Simulation summary

Within r2SCAN+rVV10, Sn$_4$SeS$_5$ (Pm) is found to have an average volume per atom of 23.6 Å³ per atom.